Simulation summary

CH₃CHO(ads) on NiAl(100) with Al termination; RPBE//rev-vdW-DF2 (remark: the same calculation in rev-vdW-DF2 missed its lab check on binding energies); free energy of adsorption with harmonic vibrational contributions at 200 °C and 10 Pa -0.26 eV; free energy of adsorption with harmonic vibrational contributions at 300 °C and 10 Pa 0.02 eV; free energy of adsorption with harmonic vibrational contributions at 400 °C and 10 Pa 0.30 eV
Al(CH₃)ClI adsorbed on the Al/Cu-terminated (101) surface of θ-CuAl₂; optB88-vdW//rev-vdW-DF2 (remark: the same calculation in rev-vdW-DF2 missed its lab check on binding energies); free energy of adsorption with harmonic vibrational contributions at 200 °C and 10 Pa -0.25 eV; free energy of adsorption with harmonic vibrational contributions at 300 °C and 10 Pa 0.02 eV; free energy of adsorption with harmonic vibrational contributions at 400 °C and 10 Pa 0.28 eV
SiH₃CH₃(ads) on Mo₅Si₃(110) with Si termination; r²SCAN+rVV10//rev-vdW-DF2 (remark: the same calculation in rev-vdW-DF2 missed its lab check on binding energies; some starts fell apart, so it may be short-lived); free energy of adsorption with harmonic vibrational contributions at 200 °C and 10 Pa -0.18 eV; free energy of adsorption with harmonic vibrational contributions at 300 °C and 10 Pa 0.07 eV; free energy of adsorption with harmonic vibrational contributions at 400 °C and 10 Pa 0.32 eV
Al(C2H5)F2 adsorbed on Al-terminated D023-ZrAl3(110); optB88-vdW//rev-vdW-DF2 (remark: the same calculation in rev-vdW-DF2 missed its lab check on binding energies); free energy of adsorption with harmonic vibrational contributions at 200 °C and 10 Pa -0.73 eV; free energy of adsorption with harmonic vibrational contributions at 300 °C and 10 Pa -0.45 eV; free energy of adsorption with harmonic vibrational contributions at 400 °C and 10 Pa -0.17 eV